First-principles data

Within SevenNet-0+D3(BJ) (machine-learned potential), GeN4Si2 (space group No. 6) (+1.5% uniaxial strain along [100]) is found to have an energy relative to the unstrained cell of 1.893 meV/atom and a uniaxial stress, positive in tension of 3.686 GPa. HfZrTi2Se8 (space group Pmm2) (+3.6% shear strain between [100] and [010]) was studied in PET-MAD-S 1.6+D3(BJ) (machine-learned potential), where its energy relative to the unstrained cell equals 3.243 meV/atom and its shear stress equals 1.171 GPa. Within SevenNet-l3i5 (machine-learned potential), CGeSeZn (space group No. 24) (+3% biaxial strain in the (100) plane) is found to have an energy relative to the unstrained cell of 10.08 meV/atom and a mean in-plane stress, positive in tension of 3.010 GPa. scandium indium aluminum nitride (ScIn3Al2N6) (space group No. 8) (+2.4% shear strain between [100] and [010]) was studied in PET-OMAD-S (machine-learned potential), where its energy relative to the unstrained cell equals 1.365 meV/atom and its shear stress equals 1.357 GPa. cadmium zinc oxide (CdZn2O3) (space group No. 119) (+0.75% biaxial strain in the (001) plane) was studied in PET-MAD-S 1.6+D3(BJ) (machine-learned potential), where its energy relative to the unstrained cell equals 0.239 meV/atom and its mean in-plane stress, positive in tension equals 0.411 GPa. Within PET-OMat-S (machine-learned potential), D022 Al3Ti (space group No. 139) (-2.4% uniaxial strain along [110]) is found to have an energy relative to the unstrained cell of 7.224 meV/atom and a uniaxial stress, positive in tension of -6.406 GPa. nickel oxide (NiO) (space group No. 131) (+1% uniaxial strain along [100]) was studied in DFT (LDA), where its energy relative to the unstrained cell equals 0.687 meV/atom and its uniaxial stress, positive in tension equals 2.387 GPa. Within DFT-PBE, GePt2SiTi2 (space group No. 115) (-3.6% uniaxial strain along [100]) is found to have an energy relative to the unstrained cell of 12.78 meV/atom and a uniaxial stress, positive in tension of -6.211 GPa. FeSO4 (space group Pnma) (+3% uniaxial strain along [001], other dimensions held) was studied in MACE-MPA-0 (machine-learned potential), where its energy relative to the unstrained cell equals 3.141 meV/atom and its uniaxial stress, positive in tension equals 2.587 GPa. Within PBE+D3, B1 LaP (+2.4% shear strain between [110] and [001]) is found to have an energy relative to the unstrained cell of 1.528 meV/atom and a shear stress of 0.745 GPa. SSe3TeZn5 (space group No. 44) (-1.6% biaxial strain in the (001) plane) was studied in Stillinger-Weber (force field), where its energy relative to the unstrained cell equals 4.393 meV/atom and its mean in-plane stress, positive in tension equals -1.869 GPa. Within MACE-MPA-0 (machine-learned potential), MnP-type VAs (space group Pnma) (+3% biaxial strain in the (010) plane) is found to have an energy relative to the unstrained cell of 20.77 meV/atom and a mean in-plane stress, positive in tension of 6.827 GPa.